First-principles data

Crystal	Symmetry	Case	Theory	Energy of cleavage [J/m²]
YCl (yttrium monochloride)	No. 166	two-dimensional crystal, 1 layer thick	r²SCAN+D3(BJ)	0.22
α-tin monoxide	No. 129	two-dimensional crystal, 1 layer thick	DFT (LDA)	0.50
WS3 (tungsten trisulfide)	No. 130	two-dimensional crystal, 1 layer thick	PET-OMat-S+D3(BJ) (machine-learned potential)	0.39
GeSSe	No. 156	two-dimensional crystal, number of layers: 3	DFT (LDA)	0.20